Compound  Space group  Case  Theory  Remark  Isotropic ²⁹Si hyperfine coupling a [MHz]  Axial ²⁹Si hyperfine coupling b (A∥ = a + 2b) [MHz]
alpha-quartz silicon dioxide  -  sulfur–zirconium complex (S_O–Zr_Si), charge -1, spin 1/2, about C1 symmetry, nucleus: Si with 3 O at 1.63 Å and 1 S at 2.02 Å, 3.37 Å from the atom with the most spin  HSE06 hybrid DFT  the isotropic part lacks core polarization  0.94  -2.43
silicon (Si)  -  indium–sulfur complex (In_Si–S_Si), charge 0, spin 1/2, about C3v symmetry, nucleus: Si with 4 Si at 2.35 to 2.36 Å, 3.86 Å from the atom with the most spin, mean of 3 alike  DD-PBE0 on HSE06 geometries  probably depends on the cell's size; the isotropic part lacks core polarization  -12.3  -0.62
beta-silicon nitride  -  rhodium in an interstitial position, charge +2, spin 1/2, about Ci symmetry, nucleus: Si with 4 N at 1.72 to 1.80 Å, 3.45 Å from the atom with the most spin, mean of 2 alike  HSE06 hybrid DFT  the isotropic part lacks core polarization  1.18  -0.30
disilicon dinitride oxide (Si2N2O)  No. 36  manganese-on-silicon substitution, charge -1, spin 2, about C1 symmetry, nucleus: Si with 1 O at 1.64 Å and 3 N at 1.68 to 1.74 Å, 3.16 Å from the atom with the most spin  PBEsol on HSE06 geometries  the isotropic part lacks core polarization  -5.58  -0.58
zinc blende SiGe  -  iron-on-silicon substitution, an ordered alloy, charge -2, spin 2, about Td symmetry, nucleus: Si with 4 Ge at 2.38 to 2.40 Å, 3.94 Å from the atom with the most spin, mean of 12 alike  r2SCAN on HSE06 geometries  rough, as it's sensitive to the k-mesh; the isotropic part lacks core polarization  -6.70  -1.00
4H-silicon carbide  -  ruthenium-on-silicon substitution, 4H polytype, charge +1, spin 1/2, on the hexagonal site of Si, about C1 symmetry, nucleus: Si with 4 C at 1.88 to 1.91 Å, 3.11 Å from the atom with the most spin  PBEsol on HSE06 geometries  sensitive to the k-mesh; the isotropic part lacks core polarization  -20.3  -4.01
hafnium orthosilicate (HfSiO4)  No. 141  phosphorus–phosphorus complex (P_Si–P_Si), charge -1, spin 1/2, about C1 symmetry, nucleus: Si with 4 O at 1.61 to 1.63 Å, 5.48 Å from the atom with the most spin  PBEsol on HSE06 geometries  this charge is never the stable one; the isotropic part lacks core polarization  -2.87  -0.26
zircon-type ZrSiO4  -  lanthanum–yttrium complex (La_Zr–Y_Zr), charge 0, spin 1, about C1 symmetry, nucleus: Si with 4 O at 1.60 to 1.62 Å, 6.5 Å from the atom with the most spin  PBEsol on HSE06 geometries  the defect's images may have set the spin's place; the isotropic part lacks core polarization  10.1  -0.03